Computed values

DFT-PBEsol run on triclinic Y2Al3InN6 in P1 finished: hole mass (harmonic mean over directions) = 1.755 m_e, median energy of the optical transitions = 5.891 eV
HSE12 run on monoclinic Li2GeTe3 in Cc finished: hole mass (harmonic mean over directions) = 0.687 m_e
r2SCAN+D3(BJ) run on trigonal Ga5Al3Se5S3 in P3m1 finished: hole mass (harmonic mean over directions) = 0.586 m_e
DFT-r2SCAN run on IrSbSe in P21/c finished: hole mass (harmonic mean over directions) = 0.331 m_e
DFT-r2SCAN run on CsTlMnCl4Br2 in I-4m2 (remark: doubtful) finished: hole mass (harmonic mean over directions) = 1.414 m_e
r2SCAN+D4 run on tetragonal CS2 in P4_2/mnm (remark: doubtful) finished: hole mass (harmonic mean over directions) = 0.998 m_e
PBEsol+D3 run on BaCaCdSb2 in Cmc21 finished: hole mass (harmonic mean over directions) = 0.182 m_e
GAM run on triclinic C10H2F4O2S in P-1 (remark: doubtful) finished: hole mass (harmonic mean over directions) = 9.003 m_e